Computed values

a (101̄0)-oriented trigonal CoAgSb₂ surface (P3̄m1, trigonal) (13.9 Å film) was studied in LDA, where its calculated energy gap equals 0.00 eV.
A (001) thin film of TaC (about 11 Å thick, with V for the outermost Ta) was studied in r2SCAN, where its work function φ equals 4.39 eV.
tetragonal YScInN₃ (I4mm, tetragonal) was studied in PBEsol, where its ΘD (elastic) equals 592.6 K.
a (110)-oriented orthorhombic BaSrF₂Cl₂ surface (Imma, orthorhombic) (6.5 Å film) was studied in HSE06@PBE, where its CBM depth below vacuum equals 1.25 eV.
Within r2SCAN+rVV10, N substituting for O in PbSb2O6-type CaSb2O6 (P-31m) (16.7% N) is found to have a total spin moment ms of the cell of 1 μ_B and a largest atomic spin magnetic moment of 0.617 μ_B.
A (001) thin film of ScSe (about 8 Å thick, with Pb for the outermost Sc) was studied in PBEsol, where its mean nearest-neighbour distance equals 2.782 Å, its vertical distance between the top and bottom atoms equals 7.729 Å and its dNN between a substituted site and the rest of the film equals 2.930 Å.
A neutral Se-on-S antisite (next to 2 Pd and 1 S) in PtPdSe2S2 (P-1) (24-atom cell) was studied in PBE0@PBE, where its calculated largest spacing between adjacent energy levels near the Fermi level equals 1.677 eV and its calculated electronic gap between occupied and empty levels equals 1.677 eV.
Within PBE0@PBE, the (11-20) surface of PbCdSSe (R3m) (4.2 Å film) is found to have a CBM depth below vacuum of 2.83 eV.